compound; space group; method; N(E) within ~0.4 eV of EF [states/eV per atom]
ScPt2Zn; P4/mmm; v2-sregTM; 0.271